Simulation summary

tetragonal BaRbAs (space group P4/nmm) was studied in HSE, where its computed band gap equals 1.29 eV.
layered hexagonal MoMgN2 (ε_[0001] = -2%, uniaxial) was studied in HSE, where its computed band gap equals 1.06 eV.
trigonal Ga2Cd2S5 (space group P-3m1) was studied in optB88-vdW, where its computed band gap equals 0.26 eV.
monoclinic Rb4SiCN4 (space group C2/m) (same cell size and shape as K4SiCN4) was studied in SCAN0, where its computed band gap equals 3.58 eV.
orthorhombic PbCs2BrI3 (space group Immm) was studied in r²SCAN, where its computed band gap equals 2.25 eV.
Within WC, tetragonal In6TiZrSc4 (space group I4/mmm) is found to have a computed band gap of 0.00 eV.
orthorhombic AuCs2As (space group Cmcm) was studied in evGW0@r2SCAN, where its computed band gap equals 1.72 eV.
Within HISS+SOC, AgTaF6 (space group P42/mcm) is found to have a computed band gap of 6.30 eV.
Within HSE, tetragonal ZnNiPtCd (space group I-4m2) is found to have a computed band gap of 0.00 eV.
tetragonal Al7Cu (space group P4/mmm) (same cell size and shape as AgAl7) was studied in HSE, where its computed band gap equals 0.00 eV.
Within WC, rhombohedral ordered Mg0.5Cd0.5Te (space group R3m) (ε_[0001] = -2%, uniaxial) is found to have a computed band gap of 1.17 eV.
Within HSE, trigonal Zn3MgS3Se (space group P3m1) is found to have a computed band gap of 2.81 eV.